WNb2TaO6 in R3, rhombohedral by HSE -> N(E) within ~0.4 eV of E_F 0.430 states/eV per atom
hcp Os by WC (remark: doubtful) -> N(E) within ~0.4 eV of E_F 0.578 states/eV per atom
AlSe in Fm-3m by GGA-PBEsol -> N(E) within ~0.4 eV of E_F 0.420 states/eV per atom, highest zone-center phonon frequency of the computed cell 178.2 cm^-1
ScNbMoGa in Cmm2 by MS-PBEl -> N(E) within ~0.4 eV of E_F 0.682 states/eV per atom
antiperovskite AlLa3C by LDA -> N(E) within ~0.4 eV of E_F 0.802 states/eV per atom
NbLuSe4 in C2/c, monoclinic by LDA -> N(E) within ~0.4 eV of E_F 0.163 states/eV per atom
SnSi5As8 in Pm by r²SCAN -> N(E) within ~0.4 eV of E_F 0.172 states/eV per atom
AuNi2In in F222 by GGA-PBEsol -> N(E) within ~0.4 eV of E_F 0.851 states/eV per atom, highest zone-center phonon frequency of the computed cell 216.2 cm^-1